Simulation summary

Within DFT (r2SCAN), Ge segregant at the Σ11 (113)[1-10] STGB in fcc Ir (one solute atom per 0.86 nm²) (remark: this method missed its lab check) is found to have a minimum segregation energy over all sites, relative to a substitutional site in bulk Ir (negative if bound) of -0.57 eV.
Zr_Ni substitutional defect in amorphous Ni50Zr50 (mean over sites) was studied in DFT (r2SCAN) (remark: not checked against measurements; a learned potential made the glass; only 2 sites gave a value), where its E_sub (vs. bulk Zr and bulk Ni) equals 1.84 eV.
A loss peak (mostly the O-H stretch of OH bonded to Si; the higher in wavenumber of 2 such) in the infrared difference spectrum (after less before, reacting groups only, field normal to the surface, 20 cm-1 line width) of the step O-H* + SiMe3(OEt) → O-SiMe2(OEt)* + CH4 on amorphous SiO2 surface carrying 4.1 × 10¹⁴ OH/cm² (1.5 nm² cell) was studied in r2SCAN+rVV10 (remark: not checked against measurements; one small patch, and a learned potential made the glass; the product may have lower forms), where its per-cell reduction in infrared intensity I_IR, from peak height as a single-line equivalent equals 60 km/mol.
Within DFT (r2SCAN), Pd2Si (P-62m) (Fe2P-type structure, in tension along [0001], other stresses relaxed) (remark: past the first instability in r2SCAN) is found to have an energy relative to the unstrained structure at 27.5% tensile strain of 247.1 meV/atom, an energy relative to the unstrained structure at 30% tensile strain of 288.6 meV/atom, an energy relative to the unstrained structure at 32.5% tensile strain of 331.2 meV/atom, an energy relative to the unstrained structure at 35% tensile strain of 374.5 meV/atom, an energy relative to the unstrained structure at 37.5% tensile strain of 418.4 meV/atom and an energy relative to the unstrained structure at 40% tensile strain of 462.5 meV/atom.
Within HISS, the V_Ga–P_N complex in GaN (gallium(III) nitride) (net spin 1 μB at charge -2 and 0 μB at charge -3) (remark: the same atoms are lower as another defect) is found to have a configuration coordinate displacement ΔQ for the -2/-3 transition of 1.85 amu^½ Å and a largest atomic displacement between the -2 and -3 charge states of 0.16 Å.
wurtzite GaN with 8.33% Li and 16.7% Zr on the cation sublattice (stress-free, one quasi-random Ga36Zr8Li4N48 cell) was studied in DFT (LDA) (remark: the same calculation in HSE06 missed its lab check), where its computed VBM–CBM gap (counting any defect levels) equals 1.3 eV.
A Ga atom (bonded to 5 O; 3.68 Å from the defect) at an O vacancy with one H 3.9 Å away (charge -1; as H on metal; the missing O was bonded to 1 Ga and 3 Zn; the metals nearest to the vacant site are Ga at 1.6 Å, Zn at 1.6 Å, Ga at 2.0 Å, Ga at 3.2 Å and Ga at 3.3 Å) in amorphous In-Ga-Zn oxide (In:Ga:Zn = 1:3:2) was studied in DFT (r2SCAN) (remark: such values missed their lab check; a learned potential made the glass; it may ionize in a larger cell; metals trap two of the electrons, and in HSE06 such forms are almost never as stable as charge +1), where its ⁷¹Ga QCC (C_Q) equals 35.5 MHz and its EFG asymmetry parameter η equals 0.31.
Within HSE06-D3(BJ)//r2SCAN+rVV10 with a CCSD(T) cluster correction, the reaction N-SiH2(NHtBu)* + NH2 → N-SiH(NHtBu)* + NH3 (hydrogen abstraction by a radical; following N-H* + SiH2(NHtBu)2 → N-SiH2(NHtBu)* + tBuNH2; the grafted Si is bonded to one NH of the surface) on β-Si3N4(0001) with 6.0 NH2 and 6.0 NH per nm² (1.50 nm² cell) (remark: not checked against measurements; no other adsorption site was searched) is found to have an E_ads before reaction (negative = bound) of -0.22 eV.
Within harmonic transition-state theory on RPBE//rev-vdW-DF2, the reaction SiIOCH(CH2N(CH3)2)(CH3)* → dmap* + SiI* on Ni/Si-terminated NiSi(010) (axes b < a < c) (dmap: 1-dimethylamino-2-propoxide) (remark: the saddle has no imaginary mode on a rigid slab) is found to have a log10(k_f/s⁻¹) at 200 °C of 10.0, a log10(k_f/s⁻¹) at 300 °C of 10.3, a log10(k_f/s⁻¹) at 400 °C of 10.6 and a log10 of the site-normalized backward rate constant in s⁻¹ at unit coverages, 300 °C of 5.7.
the aqueous cleavage of the Si-Si bond of Si(OH)2-Si on an edge of a ten-atom cage cut from silicon and capped with H, as on a (100) face (a cluster model of silicon) by F⁻ with NH4⁺ (3 further explicit waters, etchant at 1 mol/L, its parts already together, associative path) was studied in ωB97M-V/SMD//B3LYP-D4 (remark: this method missed its lab check; the change with temperature is unreliable), where its activation free energy at 80 °C (largest rise from the reactants or any earlier minimum) equals 44.4 kJ mol⁻¹ and its log10 of the Eyring rate constant per bond (s⁻¹) at 80 °C and 1 M preassociated etchant equals 6.3.
Within transition-state theory with Eckart tunneling on PW6B95-D3(BJ)//ωB97X-D3(BJ), the gas-phase insertion TaH3Cp2 + SiH2 → TaH2(SiH3)Cp2 (remark: the same calculation in ωB97M-V missed its lab check on rates; in ωB97M-V at 300 °C it's limited by collisions, so only an upper bound; overstated, as the saddle lies below the reactants; may be far slower at low pressure) is found to have a log10 k at 100 °C (high-pressure limit, k in cm³ molecule⁻¹ s⁻¹) of -9.4, a log10 k at 200 °C (high-pressure limit, k in cm³ molecule⁻¹ s⁻¹) of -9.3, a log10 k at 300 °C (high-pressure limit, k in cm³ molecule⁻¹ s⁻¹) of -9.3 and a log10 k at 400 °C (high-pressure limit, k in cm³ molecule⁻¹ s⁻¹) of -9.2.
Within binary-encounter-Bethe (BEB) theory on G0W0 levels//ωB97X-D3(BJ), gaseous In(allyl)3 (name: tris(allyl)indium) (remark: not checked against measurements) is found to have a total ionisation cross section σ_ion for 8 eV electrons of 0.000830 Å², a total ionisation cross section σ_ion for 10 eV electrons of 0.984 Å², a total ionisation cross section σ_ion for 12 eV electrons of 2.36 Å², a total ionisation cross section σ_ion for 15 eV electrons of 5.69 Å², a total ionisation cross section σ_ion for 20 eV electrons of 12.1 Å² and a total ionisation cross section σ_ion for 30 eV electrons of 21.3 Å².
Within hybrid DFT (HSE06), Se on Si's site next to interstitial O in diamond cubic Si (Fd-3m) (in its lowest form at each charge) is found to have a (+2/+1) double donor level above the valence band of 0.58 eV, a pressure coefficient of the (+2/+1) transition level relative to the valence band maximum of -3 meV/GPa and a pressure coefficient of the (+2/+1) transition level relative to the conduction band, as depth below the CBM of -15 meV/GPa.
Within DFT (r2SCAN), an O atom (bonded to 1 In and 2 Ga; 3.00 Å from the defect) at an O vacancy with one H 2.1 Å away (charge -1; as H on metal; the missing O was bonded to 2 Ga and 1 Zn; the metals nearest to the vacant site are Ga at 1.4 Å, Ga at 1.4 Å, Zn at 1.9 Å, Ga at 3.8 Å and In at 3.8 Å) in low-density a-InGaZnO4 model with ρ = 5.24 g·cm⁻³ (remark: not checked against measurements; a learned potential made the glass; metals trap two of the electrons, and in HSE06 such forms are almost never as stable as charge +1; without the cell's charged background, about 0.2 eV higher per unit of positive charge; with the core hole its sign may differ) is found to have an O 1s BE shift (initial state only) vs. mean O BE of the defect-free film of 0.17 eV and an initial-state O 1s core-level binding energy shift relative to the same atom in the defect-free structure of 0.05 eV.
Within RPBE//rev-vdW-DF2, the reaction RhF6(g) + 2 Al(CH3)2Cl(g) + 3 H2(g) → RhAl(s) + Al(CH3)Cl2(g) + 3 CH3(g) + 6 HF(g) (remark: this method missed its lab check, putting depositions too far uphill) is found to have an electronic contribution to the reaction energy of -4.29 eV, a reaction free energy ΔG(T = 200 °C, p_i = 1 bar for each gas) of -6.91 eV, a reaction free energy ΔG(T = 300 °C, p_i = 1 bar for each gas) of -7.47 eV and a reaction free energy ΔG(T = 400 °C, p_i = 1 bar for each gas) of -8.03 eV.
An N atom (in C6H4N3; bonded to N and C) of reacted benzotriazole (split into C6H4N3 (on Hf) and H (on O)) on clean (-111)-oriented monoclinic HfO2 surface (coverage 0.76 per nm²) was studied in HSE06 ΔSCF on r2SCAN+rVV10 geometries (remark: its lab check passed, but had no case like this; other products may be lower), where its N 1s binding energy (referenced to the vacuum level of the adsorbate-free surface, calibrated to one measured line) equals 404.31 eV.
an intermediate of the gas-phase oxidative addition Ru(CH2CHCH2)2 + N2H4 → Ru(CH2CHCH2)2(NH2)2 (singlet, with both the old and the new bonds) was studied in PBE0-D3(BJ)//ωB97X-D3(BJ) (remark: not checked against measurements), where its 298 K enthalpy referenced to the isolated reactants equals -90.5 kJ mol⁻¹.
Within r2SCAN+rVV10, the ligand transfer O* + BF3 → O-BF2* + F*, which hands F to a top Ti atom (originally bonded to 5 O) on bare rutile TiO2(110) (1.15 nm² cell) (remark: sensitive to the slab's thickness) is found to have a length of the newly formed F-Ti bond in the product of 1.77 Å and a length of the newly formed B-O bond in the product of 1.36 Å.
An O atom (bonded to 1 In and 3 Zn; 3.93 Å from the defect) at interstitial H (charge -1; as H on metal; nearest metals Zn at 1.7 Å, Zn at 1.8 Å, Zn at 2.8 Å, Zn at 3.1 Å and In at 3.5 Å) in non-crystalline In-Zn oxide of metal composition In:Zn = 1:1 was studied in LAK on r2SCAN geometries (remark: such values missed their lab check; a learned potential made the glass; usually not the lowest form at this charge), where its NQCC C_Q for ¹⁷O equals -1.90 MHz.
Within HSE06 ΔSCF on r2SCAN geometries, the N_C–N_C complex in 4H-carborundum (4H polytype, charge 0, on the C site with 4 Si at 1.89 Å and the C site with 4 Si at 1.88 to 1.90 Å, atom: N with 3 Si at 1.79 to 1.80 Å, part of the defect) (remark: such values missed their lab check) is found to have a N 1s binding energy minus that of nitrogen substituting for carbon in charge state +1 of -1.72 eV.
Within HSE06 on r2SCAN geometries, an O atom (bonded to 2 In and 1 Zn; 2.99 Å from the defect) at an O vacancy holding one H (charge -1; as H on metal; the missing O was bonded to 3 In; nearest metals In at 2.1 Å, In at 2.6 Å, In at 2.6 Å, Ga at 2.6 Å and Ga at 3.1 Å) in amorphous phase of In-Ga-Zn-O with 2:1:3 cation stoichiometry (remark: such values missed their lab check; a learned potential made the glass; the structure isn't a minimum in HSE06; it may ionize in a larger cell; metals trap two of the electrons, and in HSE06 such forms are almost never as stable as charge +1) is found to have a NQCC C_Q for ¹⁷O of 5.29 MHz.
Within LAK on r2SCAN geometries, an O atom (bonded to 3 In; 2.71 Å from the defect) at an O vacancy with one H 2.1 Å away (charge -1; as H on metal; the missing O was bonded to 3 In; the metals nearest to the vacant site are In at 1.7 Å, In at 1.8 Å, In at 2.2 Å, In at 3.6 Å and In at 3.9 Å) in non-crystalline In-Zn oxide of metal composition In:Zn = 5:1 (remark: such values missed their lab check; a learned potential made the glass; the structure isn't a minimum in HSE06; metals trap two of the electrons, and in HSE06 such forms are almost never as stable as charge +1) is found to have a NQCC C_Q for ¹⁷O of -3.67 MHz.
dissociation of adsorbed N2H4 into 2 adsorbed NH2 on Mo(321) at an I precoverage of 6.3 nm⁻² (1.11 nm² cell) was studied in harmonic transition-state theory on rev-vdW-DF2 (remark: this method missed its lab check on clean surfaces' barriers; the barrier may be too high, as the path starts above the reactants' lowest state; any barrier to entering the layer is left out), where its log10 of the probability of reaction per impinging gas molecule at 300 °C, provided the layer does not block it equals 0.0.
Within LAK on r2SCAN geometries, a Zn atom (bonded to 4 O; 3.95 Å from the defect) at interstitial H (charge +1; as a hydroxyl; nearest metals Zn at 2.4 Å, Ga at 2.5 Å, Zn at 2.6 Å, Zn at 2.6 Å and Zn at 2.8 Å) in non-crystalline Ga-Zn oxide of metal composition Ga:Zn = 1:5 (remark: such values missed their lab check; a learned potential made the glass; includes a lasting rearrangement of the glass) is found to have a ⁶⁷Zn quadrupolar coupling constant C_Q of 29.5 MHz.